Calculated properties

DFT (r2SCAN) run on tetragonal RhPdZnGa (P4mm) finished: volume per atom = 14 Å³ per atom
OFR2 run on tetragonal WCuAl₂ (P4/mmm) finished: volume per atom = 14 Å³ per atom